{"formula": "reaction 1/2 [Cu(Me-amd)]2(g) + 1/2 CH3CH2OH(g) → Cu(s) + HMe-amd(g) + 1/2 CH3CHO(g)", "case": "HMe-amd: N,N'-dimethylacetamidine, Me-amd: N,N'-dimethylacetamidinate", "xc": "optB88-vdW//rev-vdW-DF2", "remark": "this method missed its lab check, putting depositions too far uphill", "E_elec(products) − E_elec(reactants) [eV]": -0.21, "ΔG at 200 °C with each gas at 1 bar [eV]": -0.72, "ΔG at 300 °C with each gas at 1 bar [eV]": -0.82, "ΔG at 400 °C with each gas at 1 bar [eV]": -0.92}
{"formula": "diffusion of the interstitial O along the coincidence interface of C54 TiSi2(001) with two sheets of graphene", "case": "matched at 1:4 surface cells, rotated by 0.1°, graphene strained by -2.8% and -3.4%, with a the shortest axis and c the longest", "xc": "RPBE+D4", "remark": "the same calculation in r2SCAN missed its lab check; an idealized interface; its electronic state is unsure; its dispersion energy is unsure", "in-plane diffusion barrier ⊥ [110] [eV]": 1.35, "migration barrier along the easiest direction, referenced to bulk [eV]": 1.00, "migration barrier in the easiest direction minus the bulk's, plus the segregation energy [eV]": -1.87}
{"formula": "alpha-cristobalite SiO2 (101) surface, single silanol coverage 4.9 /nm²", "case": "reaction O-Si(OEt)3* + H2O → O-Si(OH)(OEt)2* + EtOH (co-reactant's ligand exchange; following O-H* + Si(OEt)4 → O-Si(OEt)3* + EtOH; the grafted Si is bonded to one O of the surface), periodic surface cell, 1.63 nm²", "xc": "transition-state theory on r2SCAN+rVV10", "remark": "this method missed its lab check on barriers; a higher saddle may lie on the way", "base-10 logarithm of the per-site rate (s⁻¹, per free site) of barrier crossing from the gas at 1 Torr and 100 °C": -5.4, "base-10 logarithm of the per-site rate (s⁻¹, per free site) of barrier crossing from the gas at 1 Torr and 200 °C": -4.1, "base-10 logarithm of the per-site rate (s⁻¹, per free site) of barrier crossing from the gas at 1 Torr and 300 °C": -3.3, "base-10 logarithm of the per-site rate (s⁻¹, per free site) of barrier crossing from the gas at 1 Torr and 400 °C": -2.8, "log10 of the rate constant in s⁻¹ from the adsorbed state at 100 °C": -3.6, "log10 of the rate constant in s⁻¹ from the adsorbed state at 200 °C": -0.5}
{"formula": "interstitial H near the interface of Al2O3 on cation-terminated In0.5Ga0.5As(001)", "case": "0.1 Å into the amorphous Al2O3 from interface 1, the upper cation-terminated (001) face of In0.5Ga0.5As against Al2O3, bonded to 1 O at charge +1, bonded to 1 O at charge -1", "xc": "hybrid DFT (HSE06)", "remark": "one site in one model; the H stays a proton, with its electrons on the stack's own atoms", "total spin moment in charge state -1 [μ_B]": 0.00, "length of the shortest bond formed by the H atom, with O, charge state -1 [Å]": 0.990, "IAO charge of the H atom, charge state -1 [e]": 0.40}
{"formula": "adsorbed CH2CHCH on RhAl(110) (mixed Al/Rh termination, Al(CH3) precoverage 5.9 nm⁻²)", "case": "cell cross-section 1.01 nm^2", "xc": "r2SCAN+rVV10//rev-vdW-DF2", "remark": "the same calculation in rev-vdW-DF2 missed its lab check on clean surfaces; the layer rearranges into a higher form than its reference, and a lower one may exist; an adsorbed state may be short-lived", "E_form using CH4 gas and H2 gas as references [eV]": 5.21, "E_ads − E_ads(clean surface), positive if weaker [eV]": 1.76}
{"formula": "fluorinated monoclinic HfO2(-111), with 18.3 F per nm²", "case": "reaction Hf(CH3COO)3* + F* → Hf vacancy + HfF(CH3COO)3(g) at a top Hf atom (originally bonded to 6 F; already out on the surface, 6.3 Å from its lattice site), in a rebuilt form of the surface, 1.31 nm² cell", "xc": "rev-vdW-DF2//r2SCAN+rVV10", "remark": "not checked against measurements; includes a rearrangement of the surface; the last uptake includes an O atom's return to its site; the surface has many rebuilt forms, and lower ones may exist; the surface is metastable, as it has a lower form", "desorption energy of the volatile etch product [eV]": 3.20}
{"formula": "elementary step Mo(PF3)6* → Mo(PF3)5* + PF3* on Mo(110) at an N precoverage of 4.6 nm⁻²", "case": "cell cross-section 1.75 nm^2", "xc": "r2SCAN+rVV10//rev-vdW-DF2", "remark": "this method puts whole depositions too far uphill; the layer rearranges into a higher form than its reference, and a lower one may exist; an adsorbed state may be short-lived; the search may have missed a lower arrangement of the layer", "energy change of the surface reaction, each species adsorbed on its own [eV]": -2.70}
{"formula": "reaction Ti(N(CH3)2)2Cl2* → Ti(CH3NCH2)(N(CH3)2)Cl2* + H* on Al-terminated Al3Ti(110) precovered with 7.1 CH3 per nm²", "case": "cell cross-section 1.4 nm^2", "xc": "optB88-vdW//rev-vdW-DF2", "remark": "the same calculation in rev-vdW-DF2 missed its lab check on clean surfaces' barriers; an adsorbed state may be short-lived; the layer has a lower arrangement that the search missed; the program warned about an electronic state; the search may have missed a lower arrangement of the layer; the layer is metastable", "activation energy from the adsorbed reactant [eV]": 1.88}
{"formula": "Al(N(CH3)2)2(ads) + ZrCl4(ads) → Al(N(CH3)2)2Cl(ads) + ZrCl3(ads) on Al-terminated D0₂₃-ZrAl3(110)", "xc": "r2SCAN+rVV10//rev-vdW-DF2", "remark": "the same calculation in rev-vdW-DF2 missed its lab check", "barrier height from the separately adsorbed reactants [eV]": 0.73}
{"formula": "La2O3 (amorphous)", "case": "reaction La-O + H2 → La-H + H-O of one molecule with one La-O bond, one bond selected for low TS and product energies, r = 2.39 Å, CN(attacked La) = 6 O, CN(leaving O) = 3 La, angles to the bond at the leaving atom 105° and 106°", "xc": "transition-state theory on r2SCAN+rVV10", "remark": "not checked against measurements; a learned potential made the glass; the search is unsure in glasses with a metal; the attacked bond doesn't fully break; no tunnelling or back reaction", "log10 rate coefficient (s⁻¹, molecule already at the bond, 400 °C)": 12.0, "base-10 logarithm of the per-bond reaction rate in s⁻¹ under equilibrium with the gas phase (p = 1 bar, T = 400 °C)": 4.8, "log10 rate coefficient (s⁻¹, molecule already at the bond, 900 °C)": 12.2, "base-10 logarithm of the per-bond reaction rate in s⁻¹ under equilibrium with the gas phase (p = 1 bar, T = 900 °C)": 5.6}
{"formula": "reaction Mo(C6H6)(CO)(g) → Mo(CO)(g) + C6H6(g)", "xc": "CCSD(T)//ωB97X-D3(BJ)", "remark": "not checked against measurements; some of this molecule's thresholds have a large triples correction", "bond dissociation energy (BDE) at 0 K [eV]": 3.03}
{"formula": "interstitial O near the interface of HfO2/SiO2 on Si(110)", "case": "0.7 Å into the amorphous SiO2 from interface 1, the upper (110) face of Si against SiO2, bonded to 2 Si at charge 0, bonded to 2 Si at charge -2", "xc": "hybrid DFT (HSE06)", "remark": "one site in one model; one charge is only metastable; its rebonding leaves an atom further out short of a bond; the defect moves or rebonds away from this site; its depth differs with its charge; this method missed its lab check; includes rebonding", "mass-weighted distortion ΔQ (0/-2) [amu^½ Å]": 15.8}
{"formula": "amorphous In-Zn oxide (In:Zn = 2:1)", "case": "In atom (neighbours O at 2.08, 2.08, 2.16 and 2.29 Å; H at 1.81 Å; nearest metal In at 2.99 Å; 1.81 Å from the defect) at an O vacancy with one H 2.7 Å away (charge 0; as H on metal; the missing O was bonded to 3 In; the metals nearest to the vacant site are In at 1.7 Å, Zn at 2.4 Å, In at 2.5 Å, Zn at 2.5 Å and Zn at 3.2 Å)", "xc": "DFT (r2SCAN)", "remark": "not checked against measurements; a learned potential made the glass; the structure isn't a minimum in HSE06; it may ionize in a larger cell; this method's Ga and In couplings were 30 to 70% too small in two measured radicals; the isotropic part lacks core polarization; this form is never the stable one in HSE06", "isotropic ¹¹⁵In HFCC [MHz]": -143, "principal value of A(¹¹⁵In) with the smallest magnitude [MHz]": -124, "intermediate-magnitude principal value of the ¹¹⁵In hyperfine tensor [MHz]": -150, "largest-magnitude principal value of the ¹¹⁵In hyperfine tensor [MHz]": -156}
{"formula": "wurtzite AlN", "sg": "P63mc", "case": "Be on Al's site next to Si on Al's site, charge +1, spin 1/2, about Cs symmetry, nucleus: Al with 4 N at 1.87 to 1.90 Å, 1.89 Å from the atom with the most spin, mean of 2 alike", "xc": "DD-PBE0 on HSE06 geometries", "remark": "the isotropic part lacks core polarization", "²⁷Al isotropic hyperfine coupling constant [MHz]": -27.2, "²⁷Al anisotropic hyperfine constant b (A∥ = a + 2b) [MHz]": 1.02}
{"formula": "bare (111)-oriented nickel surface", "case": "ordered monolayer of the thiol C11H24S (R-SH → RS* + ½ H2, R = undecyl), packing density 4.81 molecules/nm², 1 per supercell", "xc": "BEEF-vdW on rev-vdW-DF2 geometries", "remark": "this kind of calculation missed its lab check; such changes were mostly too negative", "work function change upon coating [eV]": -1.61}
{"formula": "Ti", "sg": "P63/mmc", "case": "densely packed steps that alternate between A and B on the (0001) facet, (01-16) vicinal, L_t = 7.5 Å, two inequivalent monolayer steps in alternation, unreconstructed, Ti with coordination number 10 inside 3.41 Å", "xc": "DFT-PBEsol", "outward displacement from the bulk position normal to the vicinal surface [Å]": -0.04, "mean bond-length relaxation (d − d_bulk)/d_bulk [%]": -0.3, "ε_d − E_F (occupied states only) [eV]": -1.12}
{"formula": "amorphous InGaO_x (In/Ga = 3/1)", "case": "nearest metal to an H on metal at an O vacancy holding two H (charge +2)", "xc": "DFT (r2SCAN)", "remark": "such values missed their lab check; a learned potential made the glass; some sites include a lasting rearrangement of the glass", "gallium-71 quadrupolar coupling magnitude C_Q averaged across 5 sites where the atom is gallium [MHz]": 16.5, "magnitude of the weakest ⁷¹Ga NMR quadrupolar coupling C_Q among 5 such Ga sites [MHz]": 11.6, "largest magnitude of the ⁷¹Ga quadrupole coupling constant C_Q over 5 sites where the metal is Ga [MHz]": 19.6, "1σ spread in the absolute ⁷¹Ga quadrupole coupling constant C_Q across 5 sites where the atom is Ga [MHz]": 3.1}
{"formula": "InP", "case": "(Se_P–Vac_P) defect complex, charge +1, spin 1/2, about C1 symmetry, nucleus: In with 2 P at 2.62 to 2.70 Å, 1 Se at 3.10 Å and 2 In at 3.14 to 3.29 Å, 3.14 Å from the atom with the most spin", "xc": "r2SCAN on HSE06 geometries", "remark": "this charge is never the stable one; the isotropic part lacks core polarization; in a test radical the isotropic part was over 25% off the all-electron value", "Fermi contact hyperfine parameter a of ¹¹⁵In [MHz]": -457, "anisotropic ¹¹⁵In hyperfine interaction constant b (A∥ = a + 2b) [MHz]": 59.2}
{"formula": "Ta substituting for Si at the coincidence interface of Si-terminated CoSi2(111) with β-Si3N4(0001)", "case": "one solute atom per 0.49 nm², matched at 4:1 surface cells, rotated by 0°, Si3N4 strained by -1.2% and -1.2%", "xc": "DFT-PBEsol", "remark": "the same calculation in r2SCAN missed its lab check; an idealized interface, with no sites tried inside the Si3N4; depends on the coverage, as the cell is narrow; the fracture surfaces are metastable; holds only for this coverage, as the guest rebuilds the face; includes a transfer of charge that parted faces wouldn't have", "Rice-Wang change in work of separation per solute atom, solute on the Si3N4 fracture surface (negative if embrittling) [eV]": 0.85}
{"formula": "TiO2(001) (anatase, hydroxylated, terminal OH at 4.7 nm⁻²)", "case": "surface Ti atom (bonded to 5 O, and to O of the adsorbate; 1.6 Å below the adsorbate-free surface's top heavy atom) beside intact adsorbed BuOH, coverage = 0.78/nm2", "xc": "r2SCAN ΔSCF on r2SCAN+rVV10 geometries", "remark": "the real surface's full reconstruction is left out; less sure for a transition metal in a compound", "binding energy offset of the titanium 2p3/2 photoemission peak from the substrate's own peak [eV]": 0.03, "Ti 2p3/2 core-level shift excluding final-state screening, relative to the same line of the substrate [eV]": -0.14, "final-state term of ΔE_B(Ti 2p3/2) relative to the substrate peak [eV]": 0.17}
{"formula": "amorphous InZnO_x (In/Zn = 5/1)", "case": "O atom (of a hydroxyl; neighbours In at 2.10 Å (which has 5 O), In at 2.23 Å (5 O), In at 2.36 Å (6 O); H at 1.018 Å; 1.02 Å from the defect) at an O vacancy holding two H (charge +2; as one H on metal and a hydroxyl; the missing O was bonded to 2 In and 1 Zn; nearest metals Zn at 1.9 Å, In at 2.3 Å, In at 2.5 Å, Zn at 2.7 Å and In at 3.4 Å)", "xc": "r2SCAN ΔSCF", "remark": "a learned potential made the glass; without the cell's charged background, about 0.2 eV higher per unit of positive charge", "O 1s core-level shift (CLS) from the mean O binding energy in the pristine film [eV]": 1.24}
{"formula": "Si4O5N2 on (001)-oriented Si", "case": "added O atom (bonded to 2 Si at 1.64 Å with an angle of 122°; 3.6 Å into the amorphous Si4O5N2 from the interface) at an N dangling bond (backed by two Si) with O in place of the N (charge 0; 3.6 Å into the amorphous Si4O5N2 from the interface) in a stack", "xc": "HSE06 ΔSCF", "remark": "atoms' shifts narrowly missed their lab check; one small model of the interface", "O 1s binding energy shift relative to the average inside the defect-free amorphous Si4O5N2 [eV]": -0.31}
{"formula": "H-covered (000-1) surface of AlN", "case": "neutral In atom on Al's site, 75% H coverage of the top-layer atoms, lateral cell area 1.00 nm²", "xc": "r2SCAN+rVV10", "Bader charge of the In atom in the second atomic layer [e]": 1.57, "net Bader charge on the In atom, fourth atomic layer [e]": 1.56, "net Bader charge on the In atom in the sixth atomic layer [e]": 1.55}
{"formula": "a-InGaZnO4 surface at a coverage of 6.9 OH/nm²", "case": "band of the antisymmetric Al-C stretch of CH3 bonded to Al (mixed with the skeletal bend at Al bonded to two C and two O; one mode per cell) at the reacting site after the step O-H* + AlMe3 → O-AlMe2* + CH4, supercell cross-section 1.2 nm²", "xc": "r2SCAN+rVV10", "remark": "not checked against measurements; one small patch, and a learned potential made the glass; the product may have lower forms", "absolute IR intensity A per cell (E-field perpendicular to the surface) [km/mol]": 5.6}
{"formula": "clean monoclinic HfO2(001) slab", "case": "C atom (bonded to 3 H and C; one of 2 alike) of intact adsorbed Ru(EtCp)2, coverage = 0.95/nm2", "xc": "r2SCAN ΔSCF on r2SCAN+rVV10 geometries", "remark": "not checked against measurements; the surface is metastable, as it has a lower form; partly dissociated, with a bond stretched by over 18%; a bond of the surface opens", "core-level C 1s binding-energy shift (relative to C bonded to 3 H and C in gaseous Ru(EtCp)2) [eV]": -0.04, "initial-state part of the C 1s shift (relative to C bonded to 3 H and C in gaseous Ru(EtCp)2) [eV]": 0.94, "final-state (screening) part of the C 1s shift (relative to C bonded to 3 H and C in gaseous Ru(EtCp)2) [eV]": -0.98}
{"formula": "amorphous InZnO_x (In/Zn = 1/2)", "case": "In atom (with a share of the trapped electrons; neighbours O at 2.06, 2.09 and 2.31 Å; nearest metal Zn at 2.56 Å; 3.11 Å from the defect) at interstitial H (charge -1; as a hydroxyl; nearest metals Zn at 2.5 Å, Zn at 2.7 Å, In at 2.8 Å, Zn at 2.8 Å and In at 3.1 Å)", "xc": "HSE06 ΔSCF on r2SCAN geometries", "remark": "not checked against measurements; a learned potential made the glass; it may ionize in a larger cell; metals trap two of the electrons, and in HSE06 such forms are almost never as stable as charge +1; includes a lasting rearrangement of the glass; without the cell's charged background, about 0.2 eV higher per unit of positive charge", "In 3d core-level shift (CLS) from the mean In binding energy in the pristine film [eV]": -1.00}
{"formula": "adsorbed SiH2I2 on the Si-terminated (111) surface of C54-phase TiSi2 at a CH3 precoverage of 10.3 nm⁻²", "case": "cell cross-section 1.36 nm^2", "xc": "optB88-vdW//rev-vdW-DF2", "remark": "the same calculation in rev-vdW-DF2 missed its lab check on clean surfaces; the surface itself rearranges; the layer rearranges into a lower form than its reference; a pose with a barely broken bond is lower; an adsorbed state may be short-lived; it may split as it lands; the layer has a lower arrangement that the search missed; may include a further rebuilding of the surface; it binds differently on the clean surface", "E_ads − E_ads(clean surface), positive if weaker [eV]": -0.03}
{"formula": "pseudomorphic Si0.5Ge0.5/Si(001)", "case": "Ge atom (bonded to 3 Si at 2.40 to 2.49 Å; 2.1 Å from the defect's centre; 7.8 Å into the Si0.5Ge0.5 from the other interface) at a Si vacancy (charge -1; spin moment 1 μB; 7.7 Å into the Si0.5Ge0.5 from the interface) in a stack", "xc": "r2SCAN ΔSCF on HSE06 geometries", "remark": "atoms' shifts narrowly missed their lab check; one small model of the interface; the mean of any spin-split line", "Ge 2p CLS vs. the mean BE in the defect-free Si0.5Ge0.5 interior [eV]": -0.86}
{"formula": "N vacancy with added F near the Al2SiO5/GaN(0001) interface", "case": "Al2SiO5/GaN interface 2, nitrogen-polar (000-1) orientation of the GaN, 0.8 Å into the GaN", "xc": "hybrid DFT (HSE06)", "remark": "one site in one model; its depth differs with its charge", "total spin moment in charge state 0 [μ_B]": 0.00, "length of the shortest bond formed by the F atom, with Al, charge state 0 [Å]": 1.853, "IAO charge of the F atom, charge state 0 [e]": -0.50}
{"formula": "activated complex through which NbI5 and TiCl4 exchange ligands in the gas phase to form NbClI4 and TiCl3I", "case": "singlet channel, step 1 out of 2", "xc": "ωB97X-D3(BJ)", "r(Nb–I) of the scissile bond [Å]": 2.66, "bond order (Mayer) of the Nb–I bond broken on going from reactants to products": 1.18, "r(Ti–Cl) of the scissile bond [Å]": 2.18, "bond order (Mayer) of the Ti–Cl bond broken on going from reactants to products": 1.04, "Nb-Cl bond distance (bond that forms during the reaction) [Å]": 3.22, "MBO of the Nb–Cl bond that forms in the reaction": 0.18}
{"formula": "gaseous MgEt(OH)", "case": "name: ethyl(hydroxo)magnesium", "xc": "binary-encounter-Bethe (BEB) theory on G0W0 levels//ωB97X-D3(BJ)", "remark": "not checked against measurements", "70 eV total electron ionisation (EI) cross-section [Å²]": 11.4, "100 eV total electron ionisation (EI) cross-section [Å²]": 11.0, "200 eV total electron ionisation (EI) cross-section [Å²]": 8.59, "500 eV total electron ionisation (EI) cross-section [Å²]": 4.99, "1000 eV total electron ionisation (EI) cross-section [Å²]": 3.01}
{"formula": "Si(100)-(2×1), with one H on each dimer atom", "case": "N atom (in C4H12N2Sb; bonded to 2 C and Sb; one of 2 alike) of the adsorbed product of the step Si-H* + Sb(NMe2)3 → Si-Sb(NMe2)2* + HNMe2, coverage 0.85 per nm²", "xc": "r2SCAN on r2SCAN+rVV10 geometries", "remark": "the product may have lower forms; less sure, as electrons probably drifted into a level that the hole pulls down", "QTAIM charge of N in the presence of the core hole, including the hole's charge [e]": -1.19, "ΔN_Bader of the adsorbate (core-hole state minus ground state, overestimates charge transfer)": 0.30}